- delta-Sb2Te, biaxial ε_∥ = +1%, (0001) plane: DFT (LDA) (remark: doubtful) density of states within about 0.2 eV of the Fermi level 0.076 states/eV per atom
- GaAlPSb (R3m): DFT-PBEsol volume 25 Å³/atom
- CsPbClBr2 (P4/mmm), under an applied pressure of 2 GPa: DFT-PBE change in volume -7.990 %
- InBP2 (P-4m2): DFT-PBEsol lowest optical phonon at the zone centre (negative if imaginary) 114.7 cm⁻¹
- MgGe3O4 (Amm2): rev-vdW-DF2 formation energy -1.6 eV/atom
- AlB5P6 (P-62m): rVV10 lowest optical phonon at the zone centre (negative if imaginary) -118.3 cm⁻¹
- Si3GeO8 (R-3): HSE06@PBE calculated smallest direct gap 4.700 eV
- scheelite calcium tungstate, under an applied pressure of 6 GPa: DFT-r2SCAN (remark: doubtful) hole mass (harmonic mean over directions) 2.047 m_e
- HgZn2Se3 (Immm): PET-OMAD-S (machine-learned potential) volume 20 Å³/atom
- α-sodium molybdate, (111) plane strained biaxially by +1.5%, remaining dimensions unchanged: DFT-PBE mean distance to the nearest neighbour 1.979 Å, shortest distance from Na to its first shell of neighbours 2.446 Å, longest distance from Na to its first shell of neighbours 2.471 Å
- Lu2CNIBr, sheet: DFT (LDA) (remark: doubtful) work function 4.8 eV
- HfZrO4 (Pc), +1% biaxial strain in the (010) plane: DFT-PBEsol calculated band gap 3.9 eV